DFT results

compound	symmetry	functional	Re ε<sub>r</sub> at 633 nm wavelength	imaginary dielectric function ε<sub>2</sub>(633 nm)
Ca<sub>6</sub>RhGa<sub>2</sub>	No. 189	r²SCAN	-9.5	14
Heusler TiMnCo<sub>2</sub>	No. 225	r²SCAN	16	28
LaPdPtGe2	P4/nmm	r²SCAN	-3.4	12
Ba<sub>4</sub>CaSn<sub>3</sub>O<sub>12</sub>	No. 229	r²SCAN	2.4	0.33
Zr<sub>2</sub>NiAl<sub>3</sub>	No. 166	r²SCAN	-0.13	18
Nb5Cu4Si4	I4/m	r²SCAN	3.5	21
Sc3Au2Zn4	C2/m	r²SCAN	-5.4	14
HfTiZn<sub>4</sub>	No. 216	r²SCAN	-4.0	19
Sr<sub>2</sub>CoPtN	No. 123	r²SCAN	3.4	19
La2MgRh4P3	P-4m2	r²SCAN	6.2	15
TiVGe	No. 139	r²SCAN	-0.57	22
Y<sub>3</sub>CoAl<sub>3</sub>Ge<sub>2</sub>	No. 189	r²SCAN	15	20
Ni<sub>3</sub>PdSe<sub>8</sub>	No. 12	r2SCAN+rVV10	-0.84	22
Ti<sub>4</sub>Nb<sub>4</sub>Ru	No. 69	r²SCAN	-3.0	23
Ta<sub>6</sub>NbGa	No. 200	r²SCAN	-6.0	25
ZrZnSi	Pnma	r²SCAN	3.5	22